Crystal  Space group  System  Functional  Result
BeO  P42/mnm  +2.25% shear strain between [100] and [001]  PBEsol+D3(BJ)  E_strain 1.457 meV/atom; τ 2.950 GPa
ZnO  F-43m  +3% biaxial strain in the (111) plane  PET-OMat-S (machine-learned potential)  E_strain 15.91 meV/atom; mean biaxial stress (tension positive) 6.705 GPa
tetragonal osmium dioxide (OsO2)  P42/mnm  -3% (110) biaxial strain  PET-OMat-S (machine-learned potential)  E_strain 44.58 meV/atom; mean biaxial stress (tension positive) -22.82 GPa
rock-salt strontium selenide  -  uniaxial [001] strain of +1.5%, laterally clamped  PET-OMAD-S (machine-learned potential)  E_strain 1.897 meV/atom; uniaxial stress (+ tensile, − compressive) 1.327 GPa